DFT results

Task: estimate the ωB97X-D3(BJ) result for the abstraction reaction YCl₃ + CH₃ → YCl₂ + CH₃Cl in the gas phase.
Answer: Hirshfeld charge on the Y in the first product 0.60 e, C-Cl distance (new bond in the second product) 1.77 Å, C-Cl Mayer bond order (new bond in the second product) 0.97 and Hirshfeld charge on the C in the second product -0.08 e